According to ωB97M-V//ωB97X-D3(BJ), the gas-phase protolysis WH2Cp2 + CH3CH2OH → WH2(CH3CH2O)Cp + CpH (remark: this method missed its lab check on activation energies; part of the path wasn't followed, so the barrier may be higher) has a ΔH‡(298 K) relative to separated reactants on the singlet surface of 149.6 kJ/mol.
According to r²SCAN-D4//ωB97X-D3(BJ) (ωB97X-V for some structures), the gas-phase silylation MoI4 + SiH2Cl2 → Mo(SiHCl2)I3 + HI (remark: not checked against measurements) has an enthalpy barrier at 298 K with respect to the free reactants on the triplet potential energy surface of 102.8 kJ/mol.
At the PBE0-D3(BJ)//ωB97X-D3(BJ) level, the gas-phase reaction Sn(CH3)2(OH)2 + H2O → Sn(CH3)(OH)3 + CH4 (remark: the same calculation in ωB97M-V missed its lab check on activation energies) shows a ΔH‡(298 K) relative to separated reactants on the singlet surface of 116.2 kJ/mol.
At the PW6B95-D3(BJ)//ωB97X-D3(BJ) level, the gas-phase abstraction Pt(MeCp)(CH3)3 + O → Pt(MeCp)(CH2)(CH3)2 + OH (remark: the same calculation in ωB97M-V missed its lab check on activation energies; the saddle lies below the separated products) shows an enthalpy barrier at 298 K with respect to the free reactants on the triplet potential energy surface of -15.8 kJ/mol.
According to ωB97M-V//ωB97X-D3(BJ), the gas-phase abstraction pathway from MoOCl3 + SiCl3 to MoOCl2 + SiCl4 (remark: this method missed its lab check on activation energies) has an enthalpy barrier at 298 K with respect to the free reactants on the triplet potential energy surface of -50.4 kJ/mol.
At the r²SCAN-D4//ωB97X-D3(BJ) level, the formation of Al(CH2)(CH3)Cl and HBr from Al(CH3)2Cl and a free Br atom via gas-phase abstraction (remark: the same calculation in ωB97M-V missed its lab check on activation energies; the saddle lies below the separated products) shows a 298 K activation enthalpy for the doublet channel measured from the separated-reactant asymptote of 5.9 kJ/mol.
According to PW6B95-D3(BJ)//ωB97X-D3(BJ), the gas-phase protolysis Ni(EtCp)2 + N2H4 → Ni(NH2NH)(EtCp) + EtCpH (EtCpH: 1-ethylcyclopentadiene) (remark: the same calculation in ωB97M-V missed its lab check on activation energies) has a ΔH‡(298 K) relative to separated reactants on the singlet surface of 138.4 kJ/mol.
According to PW6B95-D3(BJ)//ωB97X-D3(BJ), the gas-phase reaction WBr5 + HI → WBr4I + HBr (remark: the same calculation in ωB97M-V missed its lab check on activation energies; strong spin-orbit coupling is left out) has a 298 K activation enthalpy for the doublet channel measured from the separated-reactant asymptote of 6.0 kJ/mol.
At the r²SCAN-D4//ωB97X-D3(BJ) level, the bimolecular gas-phase exchange SiCl3CH2CH3 + Zn(C2H5)2 → SiCl2(CH2CH3)2 + Zn(C2H5)Cl (remark: not checked against measurements) shows a ΔH‡(298 K) relative to separated reactants on the singlet surface of 86.1 kJ/mol.
According to PW6B95-D3(BJ)//ωB97X-D3(BJ), the gas-phase abstraction B(CH3)3 + O → B(CH2)(CH3)2 + OH (remark: the same calculation in ωB97M-V missed its lab check on activation energies) has an enthalpy barrier at 298 K with respect to the free reactants on the triplet potential energy surface of 2.4 kJ/mol.
According to PW6B95-D3(BJ)//ωB97X-D3(BJ), the gas-phase reaction SiCl(CH3)3 + HBr → SiBr(CH3)3 + HCl (remark: the same calculation in ωB97M-V missed its lab check on activation energies) has a ΔH‡(298 K) relative to separated reactants on the singlet surface of 139.1 kJ/mol.
According to ωB97M-V//ωB97X-D3(BJ), the gas-phase reaction SiH(CH3)(OCH3)2 + CH3OH → SiH(OCH3)3 + CH4 (remark: this method missed its lab check on activation energies) has a ΔH‡(298 K) relative to separated reactants on the singlet surface of 148.8 kJ/mol.